Relaxed structures from a DFT study of interstitial Si near the interface of HfO2/SiO2 on Si(001)

They can include metastable forms and reference structures, such as a clean host or a free molecule. Learned potentials proposed many of the starting structures, and made any amorphous part.

A periodic cell (H4Hf33O130Si123), relaxed in r2SCAN:
290
Lattice="10.8885 0 0 0 10.8885 0 1.0762 -0.3654 37.9438" pbc="T T T"
O 2.853 2.71 0.136
O 8.317 8.094 0.189
Si 4.034 3.835 0.278
Si 9.461 9.25 0.253
Si 1.587 1.716 0.403
Si 2.003 7.032 0.36
Si 4.104 9.371 0.422
Si 7.196 6.954 0.481
Si 7.508 1.777 0.554
Si 9.177 3.556 0.6
Si 0.238 8.123 1.534
Si 2.817 0.032 1.61
Si 5.67 2.754 1.647
Si 8.477 -0.003 1.707
Si 3.022 5.441 1.71
Si 5.63 8.17 1.743
Si 0.096 2.738 1.849
Si 8.298 5.362 1.787
Si 4.265 1.354 2.974
Si 9.778 6.768 2.991
Si 1.523 9.505 2.997
Si 7.03 9.548 3.046
Si 1.556 4.133 3.066
Si 4.335 6.776 3.127
Si 9.776 1.268 3.193
Si 6.922 4.076 3.156
Si 5.619 -0.001 4.385
Si 2.921 2.711 4.377
Si 8.34 2.677 4.446
Si 0.204 5.46 4.439
Si 8.397 8.137 4.369
Si 2.904 8.16 4.39
Si 5.637 5.435 4.536
Si 0.247 10.806 4.495
Si 1.599 1.341 5.793
Si 6.968 1.331 5.791
Si 4.243 4.048 5.809
Si 9.726 4.061 5.783
Si 1.558 6.813 5.789
Si 7.051 6.805 5.809
Si 4.277 9.513 5.771
Si 9.726 9.464 5.802
Si 8.346 -0.043 7.122
Si 0.206 2.693 7.141
Si 2.9 5.437 7.143
Si 5.653 8.157 7.146
Si 2.941 -0.015 7.172
Si 5.621 2.694 7.155
Si 8.383 5.417 7.176
Si 11.081 8.123 7.177
Si 9.701 1.321 8.48
Si 6.984 4.05 8.513
Si 1.557 4.077 8.507
Si 4.283 6.776 8.502
Si 1.558 9.493 8.514
Si 7.018 9.504 8.525
Si 4.301 1.34 8.552
Si 9.735 6.77 8.562
Si 11.033 -0.062 9.842
Si 5.683 -0.023 9.896
Si 2.936 2.745 9.871
Si 8.334 2.665 9.859
Si 5.632 5.415 9.881
Si 11.095 5.4 9.907
Si 2.938 8.141 9.873
Si 8.353 8.133 9.913
Si 1.521 1.34 11.098
Si 9.675 4.031 11.207
Si 1.582 6.781 11.245
Si 4.338 9.485 11.229
Si 7.023 1.317 11.307
Si 4.305 4.077 11.301
Si 6.973 6.766 11.265
Si 9.696 9.497 11.3
Si 2.93 0.039 12.407
Si 11.018 2.603 12.482
Si 8.338 5.389 12.597
Si 11.1 8.124 12.611
Si 8.323 -0.073 12.737
Si 5.679 2.698 12.67
Si 2.952 5.478 12.652
Si 5.66 8.129 12.685
Si 1.486 4.006 13.733
Si 1.664 9.555 13.782
Si 4.238 1.301 13.9
Si 9.759 1.275 14.021
Si 9.713 6.752 13.951
Si 7.048 4.035 14.074
Si 4.261 6.844 14.131
Si 6.988 9.455 14.193
Si 2.606 2.503 15.079
Si 10.902 5.122 15.127
Si 0.569 0.141 15.208
Si 5.058 10.409 15.206
Si 3.292 8.737 15.254
Si 8.708 2.881 15.362
Si 5.902 5.665 15.352
Si 8.234 7.803 15.469
O 1.578 1.356 15.639
O 9.833 4.019 15.778
O 7.058 6.726 15.819
H 0.831 5.762 16.182
O 3.034 3.357 16.397
H 5.24 0.062 16.589
O 11.218 10.222 16.62
O 8.175 2.139 16.736
O 5.292 5.117 16.75
O 2.537 8.667 16.737
O 8.992 8.053 16.913
Si 1.316 9.344 17.585
Si 2.608 3.36 17.959
O 10.042 5.874 18
O 1.083 3.933 18.133
O 6.406 3.24 18.247
Si 5.361 4.492 18.223
Si 9.838 7.47 18.178
O 11.283 8.188 18.239
Si 7.904 2.579 18.299
Si 6.481 9.49 18.334
O 2.764 1.843 18.483
O 9.254 3.458 18.658
O 3.824 4.185 18.674
Si 10.537 4.491 18.713
O 1.948 10.251 18.765
O 5.529 8.499 19.221
O 6.026 5.501 19.293
Si 2.147 0.783 19.522
O 9.021 7.79 19.572
O 6.845 10.461 19.722
O 0.705 1.43 19.914
Si 7.691 0.972 20.098
O 9.235 0.513 20.342
O 10.785 4.846 20.257
Si 6.39 5.205 20.839
O 3.031 0.616 20.852
Si 10.506 1.19 21.052
Hf 5.869 8.776 21.142
O 7.843 4.589 21.156
Si 9.164 8.077 21.174
O 5.279 4.171 21.448
O 7.104 1.413 21.53
O 6.312 6.684 21.528
O 10.32 9.048 21.575
O 3.262 5.803 21.673
O 10.129 2.54 21.927
Hf 9.752 4.573 21.859
O 7.77 8.657 21.859
O 4.149 8.272 22.014
O 9.296 6.683 22.054
O 1.543 7.75 22.133
O 2.829 3.189 22.158
Si 3.882 4.397 22.196
O 11.085 0.359 22.312
Si 2.986 7.205 22.411
O 5.34 10.394 22.459
Hf 3.167 1.071 22.779
Hf 0.68 9.29 23.104
O 11.325 4.928 23.16
Hf 7.561 6.702 23.309
O 2.564 10.01 23.28
Hf 6.569 0.921 23.412
O 4.908 2.034 23.534
O 1.609 1.864 23.752
O 6.487 5.062 23.819
O 3.847 4.626 23.855
O 8.879 4.93 23.936
Hf 10.453 1.591 23.962
O 8.425 2.031 23.95
O 3.321 7.213 24.07
O 5.881 7.652 24.072
Hf 4.473 9.251 24.061
Hf 1.846 3.878 24.182
O 11.465 7.881 24.647
Hf 10.432 6.097 24.746
O 10.636 10.636 24.704
O 8.717 7.506 24.773
O 6.257 10.207 24.778
O 3.744 0.396 25.012
Hf 7.519 3.646 24.986
Hf 5.044 5.964 24.99
O 10.997 3.134 25.25
O 6.585 1.713 25.467
O 1.372 5.53 25.499
Hf 4.551 2.252 25.68
O 2.725 3.062 25.901
O 5.604 4.051 25.92
Hf 2.171 7.368 25.997
O 3.725 8.838 25.977
O 6.699 6.316 26.332
O 3.77 6.069 26.511
O 8.609 9.808 26.49
O 9.766 6.039 26.608
Hf 6.83 -0.19 26.668
O 1.459 0.818 26.811
Hf 8.291 7.632 26.773
Hf 10.531 10.455 26.765
O 7.999 3.79 26.883
O 1.29 9.162 26.85
Hf 3.032 10.522 26.867
O 9.927 1.488 26.995
Hf 0.947 2.759 27.151
O 4.699 0.941 27.312
O 6.479 8.89 27.515
Hf 6.513 4.951 27.885
O 9.974 7.987 28.008
O 7.261 1.167 28.129
O 1.97 6.963 28.07
O 10.383 3.948 28.187
Hf 8.875 2.52 28.347
O 2.235 3.845 28.313
O 4.906 3.715 28.451
Hf 3.389 5.519 28.49
O 8.02 6.207 28.554
Hf 9.949 5.889 28.742
O 5.232 6.439 28.839
O 2.785 9.774 28.834
O 10.628 10.377 28.847
Hf 0.839 8.548 28.957
Hf 5.599 1.904 29.176
O 0.929 1.906 29.323
O 7.301 3.488 29.382
Hf 5.763 8.389 29.355
O 5.411 10.545 29.652
O 3.724 1.549 29.868
O 11.071 6.97 30.096
O 9.275 1.901 30.244
Hf 2.36 3.011 30.184
O 7.377 8.259 30.335
O 2.911 5.149 30.375
Hf 3.601 10.408 30.5
Hf 10.901 0.525 30.56
O 9.538 4.688 30.735
O 4.408 8.518 30.866
O 0.927 9.395 30.863
O 5.854 2.522 31.221
Hf 7.928 3.266 31.372
O 1.944 0.891 31.584
O 1.058 3.719 31.642
Si 7.71 8.436 31.907
Si 10.578 4.531 31.953
O 3.508 3.409 32.055
O 7.07 4.945 32.06
Hf 11.164 7.899 32.118
O 2.395 7.242 32.24
O 9.172 7.873 32.165
O 9.886 0.116 32.252
O 7.463 9.98 32.295
Hf 2.517 5.212 32.446
Si 4.833 2.62 32.496
O 7.818 1.734 32.613
O 11.235 5.846 32.609
O 6.506 7.613 32.724
O 3.197 9.863 32.682
Si 8.415 0.271 32.901
O 4.254 1.138 32.862
O 4.725 5.973 32.925
Hf 4.054 7.983 32.934
Si 2.738 0.501 32.974
O 9.768 3.615 33.06
Si 6.375 5.964 33.07
O 5.437 3.326 33.839
O 11.183 8.736 33.919
O 1.915 0.799 34.295
O 2.441 5.216 34.407
O 8.273 0.083 34.526
O 7.181 5.859 34.487
Si 9.981 3.454 34.719
O 3.417 7.637 34.798
O 11.506 2.9 35.068
O 8.788 2.524 35.25
O 9.251 7.476 35.234
O 3.484 2.542 35.324
O 9.631 4.926 35.278
Si 10.749 8.147 35.349
Si 1.95 1.966 35.433
Si 5.111 2.799 35.364
Si 2.445 6.471 35.424
Si 7.815 1.251 35.543
O 6.2 1.573 35.504
Si 8.475 6.071 35.46
O 11.825 6.995 35.713
O 5.435 3.793 36.62
O 10.796 9.219 36.603
O 1.855 1.266 36.894
O 2.867 5.893 36.888
O 8.155 0.779 37.043
O 7.849 5.996 36.959
H 10.74 3.613 37.215
H 5.836 9.581 37.16
O 4.099 7.873 37.884

A periodic cell (H4Hf33O130Si123), relaxed in r2SCAN:
290
Lattice="10.8885 0 0 0 10.8885 0 1.0762 -0.3654 37.9438" pbc="T T T"
O 2.883 2.753 0.112
O 8.352 8.125 0.173
Si 9.485 9.292 0.241
Si 4.059 3.884 0.253
Si 1.624 1.753 0.4
Si 2.038 7.074 0.362
Si 4.142 9.402 0.359
Si 7.543 1.817 0.543
Si 7.229 6.989 0.476
Si 9.221 3.594 0.559
Si 0.281 8.182 1.505
Si 2.874 0.069 1.559
Si 5.713 2.816 1.61
Si 8.526 0.047 1.686
Si 8.354 5.401 1.75
Si 3.073 5.491 1.692
Si 5.669 8.227 1.702
Si 0.138 2.795 1.821
Si 4.317 1.4 2.916
Si 9.831 6.813 2.939
Si 1.605 4.184 3.026
Si 1.579 9.558 2.951
Si 7.075 9.598 2.999
Si 6.974 4.127 3.113
Si 4.392 6.832 3.089
Si 9.831 1.32 3.157
Si 5.676 0.056 4.325
Si 2.979 2.761 4.312
Si 2.961 8.217 4.336
Si 8.454 8.185 4.3
Si 0.313 -0.025 4.443
Si 8.396 2.732 4.392
Si 0.261 5.52 4.384
Si 5.701 5.496 4.484
Si 1.667 1.4 5.727
Si 7.029 1.384 5.722
Si 4.302 4.103 5.733
Si 9.788 4.12 5.713
Si 1.615 6.87 5.721
Si 7.121 6.866 5.741
Si 9.787 9.511 5.721
Si 4.34 9.573 5.702
Si 8.415 0.005 7.03
Si 3.014 0.052 7.095
Si 0.276 2.759 7.059
Si 5.686 2.754 7.069
Si 2.961 5.494 7.058
Si 8.456 5.482 7.097
Si 0.258 8.186 7.095
Si 5.727 8.222 7.063
Si 9.781 1.366 8.366
Si 1.627 4.139 8.424
Si 7.056 4.11 8.408
Si 4.355 6.835 8.391
Si 1.633 9.557 8.414
Si 7.085 9.574 8.439
Si 4.373 1.411 8.467
Si 9.809 6.834 8.474
Si 11.13 0.015 9.735
Si 8.408 2.704 9.716
Si 5.755 0.056 9.807
Si 3.018 2.817 9.783
Si 0.286 5.473 9.813
Si 5.693 5.469 9.759
Si 3.031 8.215 9.75
Si 8.429 8.205 9.807
Si 1.63 1.398 11.009
Si 9.753 4.05 11.044
Si 7.025 6.83 11.114
Si 1.699 6.858 11.117
Si 4.404 9.564 11.125
Si 7.098 1.41 11.197
Si 4.387 4.148 11.209
Si 9.788 9.58 11.164
Si 11.127 2.685 12.35
Si 3.03 0.113 12.356
Si 8.363 5.382 12.365
Si 11.222 8.219 12.437
Si 5.728 8.2 12.539
Si 8.422 0.025 12.579
Si 5.752 2.772 12.588
Si 3.062 5.576 12.552
Si 1.605 4.087 13.604
Si 9.81 6.73 13.559
Si 1.727 9.639 13.711
Si 4.359 1.365 13.871
Si 9.849 1.377 13.863
Si 7.088 4.158 13.969
Si 4.347 6.968 14.044
Si 7.084 9.535 13.977
Si 10.976 5.232 14.913
Si 2.707 2.612 14.993
Si 8.417 7.841 15.012
Si 0.635 0.271 15.101
Si 8.797 3.012 15.146
Si 3.376 8.865 15.187
Si 5.22 10.451 15.151
Si 6.016 5.855 15.286
O 1.656 1.479 15.522
O 9.91 4.149 15.59
O 7.266 6.858 15.641
H 0.834 5.949 15.974
O 9.569 8.065 16.159
O 3.075 3.501 16.311
H 5.538 -0.015 16.546
O 8.277 2.251 16.5
O 11.282 10.415 16.541
O 2.623 8.869 16.679
O 5.381 5.526 16.75
Si 1.376 9.537 17.503
Si 9.945 7.634 17.672
Si 2.689 3.514 17.887
O 6.546 3.537 17.918
O 10.137 6.041 17.905
Si 7.972 2.768 18.009
O 1.167 4.102 18.117
Si 5.457 4.714 18.138
O 11.322 8.365 18.115
O 2.904 1.999 18.42
O 9.309 3.601 18.449
O 8.652 8.197 18.461
O 3.92 4.355 18.553
Si 10.572 4.638 18.625
O 1.944 10.447 18.713
O 7.639 1.544 19.007
O 6.072 5.541 19.387
Si 2.3 0.947 19.479
Si 7.921 9.042 19.617
O 6.287 8.795 19.677
O 0.979 1.746 20.002
Si 8.043 0.444 20.127
O 10.667 4.913 20.215
O 9.628 0.642 20.335
O 3.19 0.627 20.785
Si 6.376 5.122 20.922
Si 10.802 1.354 21.117
O 7.811 4.456 21.227
O 5.168 4.154 21.452
Hf 5.719 8.557 21.515
O 7.265 0.608 21.551
O 6.312 6.559 21.697
Si 8.793 8.303 21.656
O 2.993 5.677 21.775
Hf 9.733 4.664 21.88
O 3.88 8.091 21.895
O 10.267 2.613 22.046
O 2.759 3.069 22.159
Si 3.76 4.312 22.201
O 9.11 6.736 22.168
O 1.287 7.706 22.224
O 9.916 9.279 22.175
O 11.426 0.422 22.294
Si 2.733 7.113 22.473
O 7.464 8.623 22.626
O 5.112 10.255 22.627
Hf 3.09 0.959 22.738
O 11.275 4.953 23.239
Hf 11.503 9.276 23.304
O 2.535 9.917 23.375
Hf 6.544 0.67 23.461
O 4.873 1.841 23.538
Hf 7.462 6.617 23.567
O 1.652 1.835 23.921
O 8.389 1.932 23.937
O 3.78 4.506 23.874
O 6.394 4.911 23.894
Hf 10.456 1.593 23.991
O 8.815 4.884 24.035
O 3.131 7.155 24.128
O 5.651 7.519 24.149
Hf 1.787 3.835 24.261
Hf 4.307 9.185 24.273
O 10.627 -0.238 24.766
O 11.39 7.838 24.808
Hf 10.365 6.035 24.871
O 8.691 7.455 24.93
O 6.177 10.074 24.888
Hf 7.46 3.517 25.01
Hf 4.918 5.81 25.049
O 3.687 0.252 25.164
O 10.926 3.096 25.3
O 6.543 1.586 25.485
O 1.299 5.449 25.62
Hf 4.478 2.142 25.665
O 2.695 3.035 25.986
O 5.535 3.919 25.997
Hf 2.084 7.297 26.121
O 3.642 8.74 26.17
O 6.649 6.236 26.33
O 3.693 5.979 26.583
O 8.575 9.783 26.563
Hf 6.79 -0.243 26.749
O 9.729 5.979 26.735
Hf 10.485 10.443 26.84
O 1.425 0.789 26.913
O 7.945 3.716 26.91
Hf 8.235 7.585 26.895
O 1.222 9.131 26.959
Hf 2.973 10.477 27.021
O 9.894 1.467 27.057
Hf 0.91 2.733 27.227
O 4.65 0.939 27.384
O 6.463 8.816 27.58
Hf 6.466 4.893 27.909
O 9.896 7.936 28.126
O 7.218 1.128 28.189
O 1.927 6.926 28.178
O 10.336 3.903 28.262
Hf 8.83 2.483 28.401
O 2.184 3.807 28.397
O 4.85 3.718 28.55
Hf 3.358 5.472 28.584
O 7.943 6.155 28.611
Hf 9.883 5.833 28.843
O 5.191 6.406 28.879
O 10.555 10.347 28.91
Hf 11.653 8.507 29.044
O 2.699 9.739 28.969
Hf 5.546 1.893 29.2
O 0.878 1.865 29.386
O 7.256 3.457 29.418
Hf 5.735 8.331 29.419
O 5.376 10.482 29.668
O 3.69 1.505 29.924
O 11.029 6.907 30.176
O 9.22 1.872 30.305
Hf 2.313 2.956 30.253
O 7.355 8.206 30.394
O 2.877 5.095 30.459
Hf 10.846 0.487 30.626
Hf 3.604 10.374 30.58
O 9.484 4.658 30.783
O 4.384 8.472 30.927
O 11.695 9.353 30.939
O 5.801 2.494 31.247
Hf 7.87 3.225 31.419
O 1.9 0.843 31.632
O 1 3.67 31.694
Si 10.524 4.486 31.999
Si 7.667 8.394 31.968
O 3.443 3.347 32.13
O 7.024 4.919 32.087
O 9.12 7.822 32.249
Hf 11.112 7.841 32.18
O 9.83 0.11 32.32
O 2.349 7.189 32.288
O 7.417 9.942 32.339
Si 4.79 2.57 32.526
Hf 2.46 5.161 32.511
O 7.737 1.697 32.661
O 11.184 5.787 32.679
O 3.153 9.813 32.727
O 6.45 7.578 32.774
O 4.226 1.073 32.873
Si 8.353 0.242 32.95
Si 2.7 0.453 33.018
O 4.683 5.924 32.985
Hf 4.013 7.93 32.98
O 9.7 3.567 33.089
Si 6.334 5.925 33.111
O 5.424 3.281 33.847
O 11.176 8.724 33.948
O 1.893 0.767 34.341
O 2.395 5.19 34.47
O 7.164 5.828 34.514
O 8.211 0.053 34.571
Si 9.941 3.426 34.746
O 3.376 7.617 34.841
O 11.472 2.873 35.068
O 9.236 7.467 35.246
O 3.459 2.543 35.322
O 8.747 2.503 35.285
O 9.611 4.907 35.291
Si 1.928 1.961 35.448
Si 5.087 2.795 35.38
Si 10.73 8.145 35.376
Si 8.464 6.06 35.473
Si 2.407 6.455 35.471
Si 7.771 1.231 35.582
O 6.159 1.56 35.559
O 11.79 6.987 35.766
O 5.43 3.835 36.588
O 10.793 9.256 36.589
O 1.855 1.28 36.915
O 2.854 5.889 36.926
O 7.848 6.007 36.975
O 8.141 0.763 37.073
H 5.865 9.596 37.086
H 10.792 3.658 37.181
O 4.138 7.894 37.839

A periodic cell (H4Hf33O130Si123, charge -1, net moment 1 μB), relaxed in r2SCAN:
290
Lattice="10.8885 0 0 0 10.8885 0 1.0762 -0.3654 37.9438" pbc="T T T"
O 2.864 2.755 0.119
O 8.333 8.133 0.17
Si 4.047 3.878 0.283
Si 9.476 9.291 0.257
Si 1.608 1.757 0.427
Si 2.025 7.081 0.382
Si 4.123 9.414 0.434
Si 7.216 6.996 0.5
Si 7.527 1.824 0.579
Si 9.199 3.605 0.616
Si 0.263 8.183 1.546
Si 2.847 0.083 1.627
Si 8.509 0.047 1.719
Si 5.692 2.816 1.658
Si 3.053 5.494 1.723
Si 8.328 5.417 1.805
Si 5.658 8.224 1.756
Si 0.125 2.796 1.863
Si 4.292 1.416 2.99
Si 9.806 6.831 3.008
Si 1.548 9.567 3.014
Si 1.586 4.193 3.084
Si 4.365 6.836 3.144
Si 7.061 9.607 3.062
Si 9.807 1.326 3.207
Si 6.944 4.14 3.173
Si 5.657 0.07 4.394
Si 8.374 2.745 4.446
Si 2.956 2.781 4.392
Si 2.937 8.23 4.396
Si 8.435 8.206 4.385
Si 0.285 -0.011 4.511
Si 0.242 5.533 4.451
Si 5.671 5.508 4.554
Si 1.637 1.417 5.81
Si 7.009 1.408 5.799
Si 4.278 4.121 5.827
Si 9.759 4.135 5.787
Si 1.596 6.89 5.799
Si 7.09 6.882 5.826
Si 9.765 9.539 5.818
Si 4.312 9.587 5.778
Si 8.39 0.044 7.125
Si 0.245 2.782 7.144
Si 2.939 5.521 7.15
Si 2.988 0.066 7.177
Si 5.672 2.775 7.159
Si 8.429 5.497 7.18
Si 0.24 8.205 7.183
Si 5.694 8.245 7.15
Si 9.743 1.417 8.484
Si 7.034 4.137 8.52
Si 1.589 4.171 8.516
Si 4.328 6.864 8.505
Si 1.609 9.577 8.52
Si 7.06 9.6 8.528
Si 4.351 1.427 8.553
Si 9.78 6.857 8.565
Si 11.086 0.039 9.825
Si 2.995 2.847 9.848
Si 5.734 0.076 9.903
Si 8.389 2.767 9.865
Si 5.684 5.51 9.874
Si 11.134 5.5 9.919
Si 2.999 8.234 9.871
Si 8.402 8.231 9.896
Si 1.59 1.442 11.068
Si 9.71 4.141 11.232
Si 1.643 6.881 11.246
Si 4.4 9.572 11.236
Si 7.072 1.432 11.313
Si 4.359 4.174 11.292
Si 7.025 6.872 11.253
Si 9.744 9.602 11.274
Si 2.994 0.146 12.38
Si 11.114 2.718 12.441
Si 8.355 5.51 12.61
Si 3.027 5.581 12.646
Si 11.16 8.251 12.577
Si 8.385 0.033 12.708
Si 5.726 2.819 12.678
Si 5.728 8.227 12.685
Si 1.578 4.103 13.732
Si 1.712 9.689 13.758
Si 4.293 1.396 13.887
Si 9.845 1.396 13.944
Si 9.783 6.882 13.911
Si 7.026 4.199 14.121
Si 4.316 6.96 14.139
Si 7.061 9.567 14.181
Si 2.687 2.596 15.09
Si 10.98 5.256 15.065
Si 0.624 0.275 15.188
Si 8.784 3.039 15.196
Si 3.331 8.847 15.213
Si 5.114 10.501 15.188
Si 8.334 7.929 15.443
Si 5.908 5.859 15.499
O 1.634 1.476 15.674
O 9.89 4.165 15.701
O 7.162 6.86 15.8
H 0.884 5.888 16.147
O 3.198 3.41 16.42
H 5.317 0.143 16.576
O 8.276 2.256 16.555
O 11.254 10.322 16.588
O 2.554 8.727 16.692
O 9.068 8.137 16.923
O 5.307 5.672 17.026
Si 1.359 9.44 17.536
O 6.748 3.824 17.935
Si 8.03 2.851 18.031
Si 2.769 3.46 17.978
O 10.178 5.964 18.034
O 1.255 4.075 18.144
Si 9.911 7.553 18.18
O 11.324 8.327 18.274
Si 5.515 4.8 18.389
Si 6.407 9.351 18.351
O 9.442 3.49 18.531
O 2.84 1.964 18.579
O 3.992 4.26 18.708
Si 10.678 4.559 18.689
O 2.043 10.347 18.689
O 7.515 1.686 19.022
O 5.459 8.325 19.206
Si 2.187 0.839 19.515
O 9.048 7.8 19.574
O 6.837 10.196 19.844
O 0.706 1.408 19.903
Si 7.688 0.675 20.246
O 9.268 0.345 20.343
O 10.815 4.8 20.274
Si 6.29 5.064 20.651
O 3.032 0.59 20.863
Si 10.513 1.096 21.031
O 7.784 4.501 21.015
Hf 5.796 8.629 21.133
Si 9.112 7.986 21.189
O 5.228 4.068 21.441
O 6.225 6.546 21.378
O 7.166 1.157 21.665
O 3.19 5.707 21.675
O 10.193 8.986 21.706
Hf 9.683 4.469 21.791
O 10.057 2.428 21.902
O 7.686 8.48 21.885
O 9.249 6.56 22.011
O 4.057 8.179 21.991
O 1.457 7.664 22.144
O 2.777 3.103 22.173
Si 3.837 4.308 22.192
O 11.126 0.291 22.294
Si 2.903 7.113 22.405
O 5.282 10.277 22.503
Hf 3.126 0.989 22.795
O 11.248 4.805 23.143
Hf 11.52 9.221 23.14
Hf 7.487 6.574 23.235
O 2.528 9.922 23.297
Hf 6.51 0.775 23.503
O 4.872 1.94 23.559
O 1.572 1.786 23.78
O 6.419 4.957 23.809
Hf 10.41 1.523 23.94
O 3.795 4.543 23.852
O 8.809 4.819 23.883
O 8.38 1.937 24
O 5.809 7.533 23.997
O 3.247 7.128 24.066
Hf 4.405 9.141 24.059
Hf 1.793 3.799 24.177
Hf 10.361 6.003 24.705
O 8.621 7.382 24.722
O 11.386 7.8 24.663
O 10.584 10.576 24.704
O 6.188 10.075 24.844
O 3.693 0.318 25.035
Hf 7.469 3.554 24.979
Hf 4.988 5.873 24.983
O 10.943 3.043 25.256
O 6.532 1.61 25.511
O 1.303 5.45 25.476
Hf 4.494 2.172 25.703
O 2.673 2.993 25.914
O 5.554 3.967 25.924
Hf 2.103 7.28 25.999
O 3.663 8.741 25.984
O 6.627 6.251 26.327
O 3.706 5.979 26.505
O 8.559 9.731 26.483
O 9.703 5.965 26.576
Hf 8.239 7.546 26.737
Hf 6.778 10.618 26.716
O 1.413 0.742 26.826
Hf 10.478 10.386 26.773
O 7.949 3.72 26.878
O 1.238 9.091 26.851
Hf 2.983 10.437 26.871
O 9.885 1.416 27.028
Hf 0.903 2.684 27.159
O 4.645 0.864 27.336
O 6.441 8.805 27.541
Hf 6.464 4.881 27.88
O 9.935 7.913 27.98
O 1.908 6.883 28.069
O 7.22 1.1 28.163
O 10.34 3.891 28.183
O 2.19 3.776 28.326
Hf 8.83 2.466 28.358
O 4.862 3.645 28.455
Hf 3.34 5.452 28.497
O 7.975 6.148 28.535
Hf 9.906 5.837 28.73
O 5.186 6.369 28.844
O 2.738 9.697 28.841
O 10.574 10.306 28.858
Hf 11.68 8.487 28.959
Hf 5.556 1.842 29.198
O 0.893 1.843 29.337
O 7.263 3.443 29.389
Hf 5.73 8.313 29.379
O 5.366 10.476 29.661
O 3.685 1.487 29.89
O 11.015 6.923 30.095
Hf 2.32 2.954 30.205
O 9.241 1.854 30.252
O 2.87 5.094 30.385
O 7.346 8.209 30.361
Hf 3.552 10.342 30.507
Hf 10.861 0.469 30.571
O 9.507 4.642 30.733
O 4.365 8.456 30.873
O 0.899 9.344 30.866
O 5.817 2.484 31.229
Hf 7.893 3.23 31.384
O 1.905 0.844 31.602
O 1.022 3.669 31.656
Si 7.683 8.396 31.932
Si 10.544 4.489 31.955
O 3.474 3.366 32.072
O 7.045 4.912 32.076
Hf 11.139 7.856 32.135
O 9.146 7.833 32.183
O 9.853 0.079 32.268
O 2.369 7.195 32.25
O 7.438 9.94 32.324
Si 4.804 2.582 32.513
Hf 2.486 5.168 32.471
O 7.785 1.695 32.615
O 11.209 5.803 32.608
O 6.476 7.576 32.745
O 3.171 9.823 32.685
Si 8.384 0.238 32.928
O 4.229 1.098 32.876
O 4.702 5.932 32.947
Si 2.713 0.463 32.991
Hf 4.029 7.94 32.95
O 9.732 3.588 33.067
Si 6.354 5.925 33.097
O 5.423 3.296 33.84
O 11.169 8.713 33.916
O 1.905 0.773 34.318
O 2.416 5.208 34.429
O 7.17 5.835 34.506
O 8.245 0.073 34.552
Si 9.963 3.441 34.732
O 3.39 7.626 34.803
O 11.49 2.879 35.063
O 9.237 7.472 35.229
O 3.47 2.539 35.316
O 8.763 2.516 35.25
O 9.62 4.919 35.276
Si 1.94 1.953 35.45
Si 5.098 2.796 35.381
Si 10.733 8.146 35.361
O 6.182 1.566 35.526
Si 8.467 6.066 35.48
Si 2.423 6.465 35.451
Si 7.797 1.245 35.576
O 11.8 6.985 35.72
O 5.434 3.816 36.606
O 10.801 9.237 36.59
O 1.861 1.277 36.917
O 2.865 5.923 36.914
O 7.858 6.012 36.982
O 8.156 0.801 37.073
H 10.752 3.659 37.224
H 5.85 9.624 37.168
O 4.123 7.913 37.876
